formula & symmetry & theory & result \\
\hline
RhNiP & P4/nmm, no. 129 & MACE-MPA-0 (machine-learned potential) & Voigt–Reuss–Hill shear modulus 72.92 GPa; E$_{Hill}$ 198.3 GPa; C11 319.1 GPa; C12 206.2 GPa; C13 173.0 GPa; C33 378.7 GPa \\
NiZrGeAs & P4/nmm, no. 129 & LDA & net magnetization 0.00 μ_B/atom \\